Calculated properties

Cu₂HgSnSe₂Te₂ (C2), Br_Se, 1/8 substitution | r²SCAN | substitution energy: 0.24 eV
Y₆Sb₅Se (C2/m), As_Sb (site 2 of 3), 1/15 substitution | PET-OMat-S (machine-learned potential) | substitution energy: -0.70 eV